Calculated properties

* decomposition of surface-bound SiH(CH3)3 to surface-bound Si(CH3)3 and H on Ru(0001) with 11.8 coadsorbed Si atoms per nm², supercell area of 1.02 nm²: harmonic transition-state theory on r2SCAN+rVV10//rev-vdW-DF2 (remark: the same calculation in rev-vdW-DF2 missed its lab check on clean surfaces' barriers; the surface itself rearranges; counts from the reactant's rearranged layer; may be too fast, as any rise to the separated fragments isn't counted) log10 of the reaction probability per collision from the gas (300 °C) -1.3
* the reaction Rh(C2H5)F* → RhF* + C2H5* on Al/Rh-terminated RhAl(110): rev-vdW-DF2 (remark: further bonds break past the saddle) Rh-C distance in the transition state (breaking bond) 3.43 Å, magnitude of the transition state's imaginary frequency (rigid slab) 12 cm-1, net Bader charge on the adsorbate in the transition state -1.65 e, zero-point correction to the forward barrier 0.00 eV
* gaseous WOF4(AsH3), name: (arsine)tetrafluorooxotungsten: r2SCAN-D4//ωB97X-D3(BJ) (remark: not checked against measurements) vertical ionization energy 10.97 eV, adiabatic ionization energy 9.66 eV, vertical electron affinity 1.16 eV, adiabatic electron affinity 1.80 eV, anion vertical detachment energy 2.36 eV
* HfO2 (Pbcn, SG 60) with calcium at 3.12% of cation sites, charge neutrality being kept by oxygen vacancies at 1.56% of oxygen sites, on a (001) polar-phase template at -3% epitaxial strain, in its own energetically favored orientation, one Hf31CaO63 quasirandom configuration: r2SCAN (remark: not checked against measurements) energy relative to the polar Pca21 film -20.5 meV per formula unit
* CHOH* → HCO* + H* on Ir(211): harmonic transition-state theory on RPBE//rev-vdW-DF2 log10 of the forward rate constant in s⁻¹ (200 °C) 7.3, log10 of the forward rate constant in s⁻¹ (300 °C) 8.4, log10 of the forward rate constant in s⁻¹ (400 °C) 9.1, log10 of the backward rate constant in s⁻¹ (300 °C, per site at unit coverages) 2.5
* bcc Mo(110) / R-3m CaSi2(11-20) junction, bottom-to-top order, 10:1 surface-cell match, maximum strain 1.4%, 1° twist between close-packed rows of successive crystals: r2SCAN + Landauer transport (remark: this method missed its lab check on sharp joins of pure metals; an idealized interface; sensitive to the cell, as the crystal has few channels) specific resistance 9.32 fΩ m², mean electron reflection probability (incident from the lower Mo) 93.4 %, mean electron reflection probability (incident from the upper CaSi2) 52.3 %, Landauer conductance per area 0.07822 ×10¹⁵ S/m²
* amorphous InGaZnO4 (cooled at 3 K/ps), O atom (bonded to 2 In and 1 Zn; 2.55 Å from the defect) at an O vacancy holding one H (charge -1; as H on metal; the missing O was bonded to 2 In, 1 Ga and 1 Zn; nearest metals Zn at 1.7 Å, Ga at 1.7 Å, In at 2.0 Å, In at 2.3 Å and Zn at 3.2 Å): r2SCAN (remark: not checked against measurements; a learned potential made the glass; it may ionize in a larger cell; metals trap two of the electrons, and in HSE06 such forms are almost never as stable as charge +1; without the cell's charged background, about 0.2 eV higher per unit of positive charge; with the core hole its sign may differ) initial-state O 1s binding-energy shift (relative to its element's mean in the defect-free film) -0.52 eV, initial-state O 1s binding-energy shift (relative to the same atom without the defect) -0.28 eV
* gas-phase EI fragmentation RuOI + e⁻ → [RuI]⁺ + O + 2e⁻: B2GP-PLYP-D3(BJ)//ωB97X-D3(BJ) (remark: not checked against measurements; a ground state's spin is unsure) thermochemical threshold energy at 0 K 12.70 eV
* gaseous CuCp2, name: bis(cyclopentadienyl)copper: ωB97M-V//ωB97X-D3(BJ) (remark: spin-contaminated) C 2p share of the orbital emptied by vertical ionization 79 %, Cu 3d share of the orbital emptied by vertical ionization 20 %, root-mean-square radius of the orbital emptied by vertical ionization 2.2 Å
* gas-phase dissociative ionization e⁻ + BMe(AsH3) → BMe + AsH3⁺ + 2 e⁻: CCSD(T)//ωB97X-D3(BJ) (remark: not checked against measurements; a ground state's spin is unsure) thermochemical threshold energy at 0 K 9.70 eV
* w-AlN with 25% Sc on the cation sublattice, ordered as complete columns parallel to c, single-domain configuration, supercell of Al36Sc12N48, σij = 0 for all components: r2SCAN piezoelectric constant e33 2.13 C/m², piezoelectric constant e31 -0.69 C/m², piezoelectric constant e15 -0.26 C/m², piezoelectric constant e31,f of a clamped film -1.69 C/m²
* (101)-oriented alpha-cristobalite SiO2 with 4.9 Q3 Si-OH surface sites per nm², band of the umbrella of CH3 bonded to C (one mode per cell) at the reacting site after the step O-H* + Si(nPr)Cl3 → O-Si(nPr)Cl2* + HCl, 1.6 nm² surface cell: PBEsol (remark: such values missed their lab check in r2SCAN+rVV10; the product may have lower forms) harmonic wavenumber 1338 cm-1
* gaseous RuFCl⁻, quartet, anion of: chlorofluororuthenium: ωB97X-D3(BJ) Hirshfeld charge on the Ru atom -0.08 e, Hirshfeld charge on the F atom -0.45 e, Hirshfeld charge on the Cl atom -0.47 e, Hirshfeld spin population on the Ru atom 2.75, Hirshfeld spin population on the F atom 0.12, Hirshfeld spin population on the Cl atom 0.13
* Ti substituting for Ru at the metastable form of the coincidence interface of RuAl(110) with O-terminated α-quartz SiO2(0001), substituting on the most compressed Ru site, one solute atom per 1.26 nm², matched at 10:6 surface cells, rotated by 0°, SiO2 strained by 1.1% and -1%: r2SCAN (remark: not checked against measurements; an idealized interface, with no sites tried inside the SiO2; the partner has distorted; the clean interface may be only metastable; the host has moments that may be an artifact; the interface was relaxed in a higher electronic state) segregation energy from a substitutional site in bulk RuAl (negative if bound) -0.26 eV
* gaseous TeHPh, name: hydrido(phenyl)tellurium: binary-encounter-Bethe (BEB) theory on Hartree-Fock orbitals with an ωB97M-V threshold (remark: not checked against measurements) total electron-impact ionization cross section at 70 eV 18.0 Å², total electron-impact ionization cross section at 100 eV 17.1 Å², total electron-impact ionization cross section at 200 eV 13.1 Å², total electron-impact ionization cross section at 500 eV 7.51 Å², total electron-impact ionization cross section at 1000 eV 4.51 Å²
* amorphous In-Ga-Zn oxide (In:Ga:Zn = 2:2:1), Zn atom (with a share of the trapped electrons; neighbours O at 1.92, 1.96 and 2.33 Å; nearest metal In at 2.61 Å; 2.41 Å from the defect) at interstitial H (charge -1; as a hydroxyl; nearest metals Zn at 2.4 Å, In at 2.7 Å, In at 2.8 Å, Ga at 2.9 Å and In at 3.1 Å): LAK ΔSCF on r2SCAN geometries (remark: not checked against measurements; a learned potential made the glass; metals trap two of the electrons, and in HSE06 such forms are almost never as stable as charge +1; without the cell's charged background, about 0.2 eV higher per unit of positive charge) core-level Zn 2p binding-energy shift (relative to its element's mean in the defect-free film) -0.34 eV